DFT results

| compound | symmetry | method | result |
|---|---|---|---|
| Cl6MgNi2 | C2/m | r2SCAN+U+rVV10 | hole mass (along b) 0.63 m_e |
| Ge3NiPr | Cmmm | DFT (r2SCAN) | elastic constant (C11) 189 GPa; elastic constant (C12) 57.0 GPa; elastic constant (C13) 47.4 GPa; elastic constant (C22) 246 GPa; elastic constant (C23) 52.5 GPa; elastic constant (C33) 173 GPa |
| NbSc6Te2 | P-62m | DFT (r2SCAN) | wavelength (dip in reflectance) 460 nm; reflectance (dip in reflectance) 40 % |
| Bi4Ni3Zr3 | I-43d | DFT (r2SCAN) | bulk modulus 114 GPa |